Simulation summary

ferroelectric LiTaO3 | HSE06 hybrid DFT | m_e* 0.95 m_e
LiLuO2 (I41/amd), +0.75% biaxial strain in the (110) plane | AM05 | m_e* 0.42 m_e